Compound, Functional, Remark, Thermochemical threshold Eth(0 K) [eV]
ionizing collision of an electron with a free BFBr molecule producing BBr + F⁺ + 2e, PBE0-D3(BJ)//ωB97X-D3(BJ), not checked against measurements, 23.09
the gas-phase dissociative ionization e⁻ + InBr3(C2H4) → InBr2(C2H4)⁺ + Br + 2 e⁻, r2SCAN-D4//ωB97X-D3(BJ), not checked against measurements, 10.40
gas-phase ion-pair formation e⁻ + W(NtBu) → W⁻ + NtBu⁺ (rearranged) + e⁻, B2GP-PLYP-D3(BJ)//ωB97X-D3(BJ), not checked against measurements; spin-contaminated, 10.82
gas-phase DEA channel Ir(CO)2(NO) + e⁻ → Ir(CO)(NO)⁻ + CO, r2SCAN-D4//ωB97X-D3(BJ), not checked against measurements, 0.19
dipolar dissociation (DD) channel e⁻ + TaH2 → H⁻ + [TaH]⁺ + e⁻ (gas phase), r2SCAN-D4//ωB97X-D3(BJ), not checked against measurements; a ground state's spin is unsure, 9.44
PF3⁺ + Mo(CO)5 + 2e⁻ fragmentation channel of gas-phase Mo(CO)5(PF3) under electron impact, PBE0-D3(BJ)//ωB97X-D3(BJ), not checked against measurements, 12.83
the gas-phase dissociative electron attachment e⁻ + SnH2(PH3) → SnH2⁻ + PH3, ωB97M-V//ωB97X-D3(BJ), not checked against measurements, -0.58
gas-phase ion-pair formation e⁻ + HfCl(NMe2) → Hf(NMe2)⁺ + Cl⁻ + e⁻, CCSD(T)//ωB97X-D3(BJ), not checked against measurements; the spin-orbit correction may lower a closed shell slightly too much; spin-contaminated, 7.68
the gas-phase ion-pair formation e⁻ + YCl2(OMe) → YCl(OMe)⁺ + Cl⁻ + e⁻, CCSD(T)//ωB97X-D3(BJ), not checked against measurements, 7.79
the gas-phase ion-pair formation e⁻ + BMeF2 → BMeF⁺ + F⁻ + e⁻, CCSD(T)//ωB97X-D3(BJ), not checked against measurements, 10.98
the gas-phase dissociative ionization e⁻ + BH(CO) → B(CO)⁺ + H + 2 e⁻, ωB97M-V//ωB97X-D3(BJ), not checked against measurements, 12.92
gas-phase ion-pair formation e⁻ + Zr(NHMe)(OMe)3 → Zr(OMe)3⁺ + NHMe⁻ + e⁻, PBE0-D3(BJ)//ωB97X-D3(BJ), not checked against measurements, 9.33
gas-phase dissociative electron attachment e⁻ + Mo(NtBu)2Me → Mo(NtBu)2 + CH3⁻, B2GP-PLYP-D3(BJ)//ωB97X-D3(BJ), not checked against measurements; a ground state's spin is unsure, 3.10
the gas-phase dissociative ionization e⁻ + SeI3 → SeI2⁺ + I + 2 e⁻, CCSD(T)//ωB97X-D3(BJ), not checked against measurements, 8.74
gas-phase dissociative electron attachment e⁻ + GaMe2(AsH3) → GaMe(AsH3) + CH3⁻, CCSD(T)//ωB97X-D3(BJ), not checked against measurements, 1.44
gas-phase ion-pair formation e⁻ + MoCl3(NEt2) → MoCl2(NEt2)⁺ (rearranged) + Cl⁻ + e⁻, PBE0-D3(BJ)//ωB97X-D3(BJ), not checked against measurements, 7.39
gas-phase electron-impact dissociative ionization V(O)H2 + e⁻ → VH2⁺ (rearranged) + O + 2e⁻, PBE0-D3(BJ)//ωB97X-D3(BJ), not checked against measurements, 12.77
gas-phase dissociative ionization e⁻ + Sn(tBu) → Sn + tBu⁺ + 2 e⁻, ωB97M-V//ωB97X-D3(BJ), not checked against measurements; an atom's spin-orbit lowering may be too small, 8.37
electron-impact polar dissociation of Si(OH) gas to OH⁻ + Si⁺, ωB97M-V//ωB97X-D3(BJ), not checked against measurements, 11.29
gas-phase dissociative electron attachment e⁻ + SnH3(OSiMe3) → SnH2(OSiMe3)⁻ + H, r2SCAN-D4//ωB97X-D3(BJ), not checked against measurements, 0.75
gas-phase dissociative ionization e⁻ + Ti(OiPr)3 → Ti(OiPr)2⁺ + OiPr + 2 e⁻, PBE0-D3(BJ)//ωB97X-D3(BJ), not checked against measurements, 10.70
gas-phase dissociative ionization e⁻ + W(vinyl)Cl5 → WCl5 + C2H3⁺ + 2 e⁻, r2SCAN-D4//ωB97X-D3(BJ), not checked against measurements, 10.22
"process e⁻ + ZnH(NiPr2) → ZnH + NiPr2⁻ (dissociative attachment, gas phase)", ωB97M-V//ωB97X-D3(BJ), not checked against measurements, 2.35
the gas-phase dissociative ionization e⁻ + BCl3(OMe2) → BCl2(OMe2) + Cl⁺ + 2 e⁻, CCSD(T)//ωB97X-D3(BJ), not checked against measurements, 17.83
ionizing collision of an electron with a free IrOCl molecule producing IrCl + O⁺ + 2e, r2SCAN-D4//ωB97X-D3(BJ), not checked against measurements, 19.23
the gas-phase dissociative ionization e⁻ + AlCl3(CO) → AlCl3 + CO⁺ + 2 e⁻, B2GP-PLYP-D3(BJ)//ωB97X-D3(BJ), not checked against measurements, 14.54
ionizing collision of an electron with a free HfF4 molecule producing HfF3 + F⁺ + 2e, ωB97M-V//ωB97X-D3(BJ), not checked against measurements, 24.37
the gas-phase dissociative ionization e⁻ + Ru(allyl)I(CO)3 → Ru(allyl)I(CO)2 + CO⁺ + 2 e⁻, B2GP-PLYP-D3(BJ)//ωB97X-D3(BJ), not checked against measurements, 15.59
dissociative attachment process e + MoClBr4 → Cl⁻ + MoBr4 in the gas phase, B2GP-PLYP-D3(BJ)//ωB97X-D3(BJ), not checked against measurements, -1.46
dipolar dissociation (DD) channel e⁻ + GaFCl → Cl⁻ + [GaF]⁺ + e⁻ (gas phase), CCSD(T)//ωB97X-D3(BJ), not checked against measurements, 8.89
WOS⁺ + O + 2e⁻ channel in electron ionization of gaseous WO2S, PBE0-D3(BJ)//ωB97X-D3(BJ), not checked against measurements, 14.59
the gas-phase dissociative electron attachment e⁻ + WF3Cl → WF2Cl + F⁻, r2SCAN-D4//ωB97X-D3(BJ), not checked against measurements; a ground state's spin is unsure, 2.02